Computed values

reaction Ru(dmpd)* → Ru(CH3C(CH2)CC(CH2)CH3)* + H* on Ru(10-11), dmpd: 2,4-dimethylpentadienyl; harmonic transition-state theory on optB88-vdW//rev-vdW-DF2 (remark: the same calculation in rev-vdW-DF2 missed its lab check on barriers); log10 of the forward rate coefficient in s⁻¹ at 200 °C 5.2; log10 of the forward rate coefficient in s⁻¹ at 300 °C 6.7; log10 of the forward rate coefficient in s⁻¹ at 400 °C 7.7; log10 of the reverse rate constant in s⁻¹ at 300 °C, per site at unit coverages 5.0
MoOCl<sub>4</sub>(ads) → MoCl<sub>4</sub>(ads) + O(ads) on Mo(110) at an O precoverage of 10.7 nm⁻², lateral cell area: 1.12 nm²; harmonic transition-state theory on optB88-vdW//rev-vdW-DF2 (remark: the same calculation in rev-vdW-DF2 missed its lab check on clean surfaces' barriers; the layer rearranges into a higher form than its reference, and a lower one may exist; a pose with a barely broken bond is lower; an adsorbed state may be short-lived; it may split as it lands; the layer has a lower arrangement that the search missed; the barrier may be far too high, as the path may not begin at the reactant's lowest pose; may be too fast, as any rise to the separated fragments isn't counted); log10 of the forward rate coefficient in s⁻¹ at 200 °C 2.1; log10 of the forward rate coefficient in s⁻¹ at 300 °C 3.9; log10 of the forward rate coefficient in s⁻¹ at 400 °C 5.1
the reaction CCC* → C2* + C* on Rh(211); harmonic transition-state theory on rev-vdW-DF2 (remark: this method missed its lab check on barriers); log10 of the forward rate coefficient in s⁻¹ at 200 °C 2.5; log10 of the forward rate coefficient in s⁻¹ at 300 °C 4.4; log10 of the forward rate coefficient in s⁻¹ at 400 °C 5.7; log10 of the reverse rate constant in s⁻¹ at 300 °C, per site at unit coverages -4.5